{"compound": "Cu₉Pd₂Pt", "space_group": "P4/mmm, #123", "method": "EAM (force field)", "second-order elastic constant C44 [GPa]": 63.73, "νH": 0.360, "longitudinal wave velocity of the polycrystalline aggregate [km s⁻¹]": 4.008, "transverse elastic wave velocity in the polycrystal [km s⁻¹]": 1.875, "θD from elastic constants [K]": 271.9}
{"compound": "Co₃MoPt₃Ti", "space_group": "P-4m2, #115", "method": "PET-OMat-S (machine-learned potential)", "second-order elastic constant C44 [GPa]": 117.5, "νH": 0.301, "longitudinal wave velocity of the polycrystalline aggregate [km s⁻¹]": 4.993, "transverse elastic wave velocity in the polycrystal [km s⁻¹]": 2.666, "θD from elastic constants [K]": 369.8}
{"compound": "CoFe₆Ni₇", "space_group": "P4/mmm, #123", "method": "MEAM (force field)", "second-order elastic constant C44 [GPa]": 84.57, "νH": 0.320, "longitudinal wave velocity of the polycrystalline aggregate [km s⁻¹]": 5.814, "transverse elastic wave velocity in the polycrystal [km s⁻¹]": 2.989, "θD from elastic constants [K]": 442.3}
{"compound": "USiS", "space_group": "P4/nmm", "method": "MACE-MPA-0 (machine-learned potential)", "second-order elastic constant C44 [GPa]": 63.57, "νH": 0.172, "longitudinal wave velocity of the polycrystalline aggregate [km s⁻¹]": 4.348, "transverse elastic wave velocity in the polycrystal [km s⁻¹]": 2.735, "θD from elastic constants [K]": 337.9}
{"compound": "Ag₂GaPd₄Zn", "space_group": "P4/mmm, #123", "method": "PET-MAD-S 1.6 (machine-learned potential)", "second-order elastic constant C44 [GPa]": 66.42, "νH": 0.336, "longitudinal wave velocity of the polycrystalline aggregate [km s⁻¹]": 4.136, "transverse elastic wave velocity in the polycrystal [km s⁻¹]": 2.056, "θD from elastic constants [K]": 277.7}
{"compound": "Al₃PtW₂", "space_group": "R-3m, #166", "method": "MACE-MPA-0 (machine-learned potential)", "second-order elastic constant C44 [GPa]": 77.98, "νH": 0.394, "longitudinal wave velocity of the polycrystalline aggregate [km s⁻¹]": 5.378, "transverse elastic wave velocity in the polycrystal [km s⁻¹]": 2.248, "θD from elastic constants [K]": 311.4}
{"compound": "GeHf₄Si₂Zn", "space_group": "P-6m2, #187", "method": "PET-MAD-S 1.6 (machine-learned potential)", "second-order elastic constant C44 [GPa]": 78.05, "νH": 0.338, "longitudinal wave velocity of the polycrystalline aggregate [km s⁻¹]": 4.076, "transverse elastic wave velocity in the polycrystal [km s⁻¹]": 2.016, "θD from elastic constants [K]": 250.1}
{"compound": "IrMn₄Ta₅", "space_group": "P4/mmm, #123", "method": "MACE-MPA-0 (machine-learned potential)", "second-order elastic constant C44 [GPa]": 96.90, "νH": 0.347, "longitudinal wave velocity of the polycrystalline aggregate [km s⁻¹]": 4.726, "transverse elastic wave velocity in the polycrystal [km s⁻¹]": 2.290, "θD from elastic constants [K]": 312.5}
{"compound": "GeInNaS₄", "space_group": "I-4, #82", "method": "GGA-PBEsol", "remark": "doubtful", "second-order elastic constant C44 [GPa]": 9.92}
{"compound": "AgCu₂Ga", "space_group": "P4/mmm, #123", "method": "r²SCAN", "second-order elastic constant C44 [GPa]": 79.88}
{"compound": "palladium (Pd)", "measured": "C44 72 GPa (cubic, single crystal, 298 K, adiabatic), Poisson's ratio 0.375, longitudinal speed of sound 4540 m/s (fcc, 293 K), transverse speed of sound 1900 m/s, or 1.9 km/s (fcc), Debye temperature 271 K (calorimetric, limit T to 0 K)", "method": "vdW-DF-cx", "second-order elastic constant C44 [GPa]": 74.94, "νH": 0.382, "longitudinal wave velocity of the polycrystalline aggregate [km s⁻¹]": 4.729, "transverse elastic wave velocity in the polycrystal [km s⁻¹]": 2.070, "θD from elastic constants [K]": 284.5}
{"compound": "CdCl₆CsSc", "space_group": "P312, #149", "method": "MACE-MPA-0 (machine-learned potential)", "second-order elastic constant C44 [GPa]": 4.50, "νH": 0.313, "longitudinal wave velocity of the polycrystalline aggregate [km s⁻¹]": 2.671, "transverse elastic wave velocity in the polycrystal [km s⁻¹]": 1.394, "θD from elastic constants [K]": 141.8}